Calculated properties

* LaYCu2Ge2 (P-3m1): rev-vdW-DF2 density of states N(E) averaged over approximately E$_{F}$ ± 0.2 eV 0.334 states/eV per atom
* tetragonal MgTiCuPt (I-4m2, no. 119), lattice fixed to that of MgTiIrPt: OFR2 density of states N(E) averaged over approximately E$_{F}$ ± 0.2 eV 0.693 states/eV per atom, average Fermi velocity 3.075 10⁵ m/s
* trigonal Hf$_{2}$SSe$_{2}$Te (P3m1, no. 156): BEEF-vdW density of states N(E) averaged over approximately E$_{F}$ ± 0.2 eV 0.223 states/eV per atom, VRH shear modulus G 13.84 GPa, Young's modulus (Voigt–Reuss–Hill average) 33.47 GPa, single-crystal elastic constant C11 92.93 GPa, single-crystal elastic constant C12 16.75 GPa, single-crystal elastic constant C13 2.56 GPa
* trigonal ZrTaSnSe$_{6}$ (P3m1, no. 156): DFT-LDA density of states N(E) averaged over approximately E$_{F}$ ± 0.2 eV 0.314 states/eV per atom
* tetragonal Nb$_{5}$Ru (P4/mmm, no. 123), uniaxially strained by -0.8% along [100]: DFT (r2SCAN) density of states N(E) averaged over approximately E$_{F}$ ± 0.2 eV 0.757 states/eV per atom, elastic strain energy 0.550 meV atom⁻¹, stress along the uniaxial loading direction (positive for tension) -1.401 GPa
* tetragonal MgCu$_{2}$Zn$_{4}$ (I4/mmm, no. 139): vdW-DF2 density of states N(E) averaged over approximately E$_{F}$ ± 0.2 eV 0.326 states/eV per atom
* cubic VOs (Pm-3m, no. 221): MS-B86bl density of states N(E) averaged over approximately E$_{F}$ ± 0.2 eV 1.314 states/eV per atom, average Fermi velocity 3.772 10⁵ m/s
* monoclinic Fe$_{5}$Ir (C2/m, no. 12): MGGAC density of states N(E) averaged over approximately E$_{F}$ ± 0.2 eV 0.477 states/eV per atom, spin polarization near E$_{F}$ -26.11 %, maximum local spin moment 2.885 μB
* tetragonal Ir$_{2}$InGa (P4/mmm, no. 123): AM05 density of states N(E) averaged over approximately E$_{F}$ ± 0.2 eV 0.310 states/eV per atom, average Fermi velocity 7.892 10⁵ m/s
* tetragonal AuCu (I4$_{1}$/amd, no. 141): DFT (r2SCAN) density of states N(E) averaged over approximately E$_{F}$ ± 0.2 eV 0.284 states/eV per atom, average Fermi velocity 10.87 10⁵ m/s
* tetragonal BaNi$_{2}$Si$_{2}$N (I4/mmm, no. 139): DFT (PBEsol) density of states N(E) averaged over approximately E$_{F}$ ± 0.2 eV 0.428 states/eV per atom, VRH shear modulus G 55.27 GPa, Young's modulus (Voigt–Reuss–Hill average) 145.1 GPa, single-crystal elastic constant C11 174.0 GPa, single-crystal elastic constant C12 90.84 GPa, single-crystal elastic constant C13 100.3 GPa
* tetragonal Nb$_{2}$W (I4/mmm, no. 139): mBEEF density of states N(E) averaged over approximately E$_{F}$ ± 0.2 eV 0.910 states/eV per atom, average Fermi velocity 5.523 10⁵ m/s
* hexagonal Ti$_{2}$Al (P6$_{3}$/mmc, no. 194): r2SCAN+D3(BJ) density of states N(E) averaged over approximately E$_{F}$ ± 0.2 eV 1.009 states/eV per atom
* orthorhombic ScHfZr$_{2}$ (Cmmm, no. 65): OFR2 density of states N(E) averaged over approximately E$_{F}$ ± 0.2 eV 1.424 states/eV per atom, average Fermi velocity 3.387 10⁵ m/s
* D022 VPt3 (I4/mmm): SOGGA11 density of states N(E) averaged over approximately E$_{F}$ ± 0.2 eV 1.002 states/eV per atom, average Fermi velocity 2.872 10⁵ m/s, maximum local spin moment 0.000 μB [observed: VPt3 (phase not stated): ordered moment = 1 μB (for V, 1.7 K, atomically ordered)]
* PtPbBiO6 (P312): hybrid DFT (HSE06) density of states N(E) averaged over approximately E$_{F}$ ± 0.2 eV 0.277 states/eV per atom, VRH shear modulus G 53.12 GPa, Young's modulus (Voigt–Reuss–Hill average) 137.5 GPa, single-crystal elastic constant C11 236.4 GPa, single-crystal elastic constant C12 115.5 GPa, single-crystal elastic constant C13 73.69 GPa
* trigonal In$_{2}$Al$_{2}$N$_{3}$P (P3m1, no. 156): DFT (r2SCAN) density of states N(E) averaged over approximately E$_{F}$ ± 0.2 eV 0.135 states/eV per atom
* monoclinic MoB$_{3}$ (molybdenum triboride) (C2/m, no. 12): DFT (r2SCAN) density of states N(E) averaged over approximately E$_{F}$ ± 0.2 eV 0.294 states/eV per atom
* orthorhombic InAlAsBi (Pmmn, no. 59): HSEsol (remark: doubtful: the cells may differ in a second way, such as a distortion that only some of them made, so their differences needn't come from the stated change) density of states N(E) averaged over approximately E$_{F}$ ± 0.2 eV 0.272 states/eV per atom
* monoclinic Zr$_{2}$CoGe (P2$_{1}$/m, no. 11): DFT (r2SCAN) density of states N(E) averaged over approximately E$_{F}$ ± 0.2 eV 0.902 states/eV per atom
* hexagonal TaNbInC (P-6m2, no. 187): hybrid DFT (HSE06) density of states N(E) averaged over approximately E$_{F}$ ± 0.2 eV 0.338 states/eV per atom, VRH shear modulus G 117.9 GPa, Young's modulus (Voigt–Reuss–Hill average) 291.8 GPa, single-crystal elastic constant C11 338.9 GPa, single-crystal elastic constant C12 84.92 GPa, single-crystal elastic constant C13 127.0 GPa
* LaYGaGe (Amm2): DFT (r2SCAN) density of states N(E) averaged over approximately E$_{F}$ ± 0.2 eV 0.745 states/eV per atom, average Fermi velocity 2.877 10⁵ m/s, Drude plasma energy ħω_p averaged over directions 3.075 eV, ρ$_{0λ}$ averaged over transport directions 19.07 10⁻¹⁶ Ω m²
* PdMn3B2 (Fmm2): optB86b-vdW density of states N(E) averaged over approximately E$_{F}$ ± 0.2 eV 0.812 states/eV per atom, spin polarization near E$_{F}$ 9.16 %, maximum local spin moment 2.725 μB
* trigonal MnPt$_{3}$Ga$_{2}$ (P-3m1, no. 164): DFT-LDA (remark: not the ground state) density of states N(E) averaged over approximately E$_{F}$ ± 0.2 eV 0.453 states/eV per atom, spin polarization near E$_{F}$ -31.16 %, maximum local spin moment 3.368 μB